Calculated properties

| crystal | symmetry | system | functional | remark | substitution energy [eV] |
|---|---|---|---|---|---|
| CdGa₄O₈Zn | F-43m, #216 | lead substitutional on gallium (PbGa), 1/8 substitution | DFT-r2SCAN | doubtful: it includes the strain energy of another functional's geometry | 4.12 |
| AgCd2CCl | Pm | Ni substituting for Ag, 1 in 6 | SevenNet-0 (machine-learned potential) | doubtful | -0.37 |
| Pd₂SSeTe₂ | Pm, #6 | phosphorus substitutional on selenium (PSe), 1/4 substitution | DFT-PBE | - | 0.55 |
| TaNbCo6 | Fm-3m | Zr substituting for Ta, 1 in 4 | DFT-r2SCAN | - | 0.36 |
| LiN₂NaO₆ | R-3, #148 | cadmium substitutional on lithium (CdLi), 1/4 substitution | DFT-PBE | - | 3.42 |
| Ge3Si2C | P3m1 | As substituting for Ge (next to 3 Ge and 1 Si), 1 in 12 | PET-OMAD-S (machine-learned potential) | - | 0.08 |
| HfO₈Sn₃ | C2/m, #12 | sulfur substitutional on oxygen (SO) (site 3 of 3), 1/16 substitution | DFT-PBEsol | doubtful: it includes the strain energy of another functional's geometry | 3.83 |
| ScSnSe2I | I-4m2 | Li substituting for Sn, 1 in 5 | DFT-PBE | doubtful | -1.22 |
| face-centered cubic iridium | - | substitutional palladium impurity (PdIr), 1/27 substitution | DFT-PBE | - | 0.49 |
| CNbW | P4/nmm, #129 | tantalum substitutional on niobium (TaNb), 1/8 substitution | DFT-r2SCAN | - | -0.03 |
| Al4P3As | R3m | S substituting for As, 1 in 4 | PET-OMAD-S (machine-learned potential) | - | -1.01 |
| MoRe₃S₄Te₄ | R3m, #160 | chlorine substitutional on sulfur (ClS) (next to 3 Re), 1/8 substitution | PET-OMat-S (machine-learned potential) | - | 1.32 |
| FeGa2S4 | - | Sb substituting for Fe in a sheet, 1 in 4 | PET-OMat-S (machine-learned potential) | - | 0.63 |
| PbSnSTe | R3m | Ag substituting for Sn, 1 in 7 | DFT-PBEsol | doubtful | 1.11 |
| N₃TaW₂ | R32, #155 | titanium substitutional on tantalum (TiTa), doped at 1 in 4, biaxially strained by +2% in the (0001) plane | DFT-r2SCAN | doubtful: it includes the strain energy of another functional's geometry | -2.10 |
| cubic lanthanum(III) oxide | Ia-3, #206 | barium substitutional on lanthanum (BaLa) (site 2 of 2), 1/16 substitution | DFT-r2SCAN | - | 4.58 |
| Al₃GaN₄ | Pm-3m, #221 | carbon substitutional on nitrogen (CN) (next to 6 Al), 1/16 substitution | SevenNet-l3i5+D3(BJ) (machine-learned potential) | - | 3.70 |
| HfNbSnS6 | P3m1 | Cl substituting for S (site 5 of 6), 1 in 24 | DFT-PBE | doubtful: it includes the strain energy of another functional's geometry | -0.91 |
| ZB gallium(III) arsenide | - | germanium substitutional on arsenic (GeAs), 1/16 substitution | DFT-PBE | doubtful: it includes the strain energy of another functional's geometry | 1.06 |
| Ga2AlAs2Sb | P3m1 | Si substituting for As (next to 3 Al and 1 Ga), 1 in 8 | DFT-r2SCAN | - | 1.66 |
| MgCl₂ (magnesium dichloride) | P4₂/mnm, #136 | tellurium substitutional on chlorine (TeCl), doped at 1 in 16, biaxially strained by -1% in the (001) plane | PET-OMat-S+D3(BJ) (machine-learned potential) | - | 3.93 |
| AlBaGe | P-6m2, #187 | gallium substitutional on aluminum (GaAl), biaxially strained by +2.25% in the ordered crystal's own (0001) plane, 1 out of 8 | DFT-PBE | - | -0.18 |
| NbSe₈W₃ | P-6m2, #187 | arsenic substitutional on selenium (AsSe) (site 2 of 4), 1/24 substitution | PET-OMat-S (machine-learned potential) | doubtful: it includes the strain energy of another functional's geometry | 1.16 |
| AuLi₂P | P6₃/mmc, #194 | cadmium substitutional on lithium (CdLi), 1/16 substitution | r2SCAN+SOC | doubtful: it includes the strain energy of another functional's geometry | 2.23 |
| C16 Al₂Cu | - | gallium substitutional on aluminum (GaAl), 1/16 substitution | DFT-PBE | - | 0.16 |
| Hg₂Te₃Zn | P1, #1 | antimony substitutional on tellurium (SbTe) (site 3 of 6), 1/12 substitution | DFT-PBEsol | - | 1.03 |
| SnSTe | P3m1 | N substituting for S (site 1 of 2), 1 in 8 | MACE-MPA-0 (machine-learned potential) | doubtful: it includes the strain energy of another functional's geometry | 2.77 |
| GaIn₂P₃ | P3m1, #156 | lead substitutional on indium (PbIn) (site 2 of 2), 1/8 substitution | DFT-PBE | - | 1.44 |
| GaAl5P3As3 | P3m1 | Pb substituting for Al (site 3 of 5), 1 in 20 | DFT-PBEsol | - | 2.32 |
| Ge₅Si₉ | R3m, #160 | antimony substitutional on germanium (SbGe) (site 4 of 5), 1/15 substitution | DFT-PBE | doubtful: it includes the strain energy of another functional's geometry | 1.20 |
| Al₃CoNi₂ | P-3m1, #164 | copper substitutional on cobalt (CuCo), 1/6 substitution | MACE-MPA-0 (machine-learned potential) | - | 0.58 |
| AsGaIn₂P₂ | P3m1, #156 | cadmium substitutional on indium (CdIn) (site 4 of 4), 1/12 substitution | PET-OMat-S (machine-learned potential) | - | 0.70 |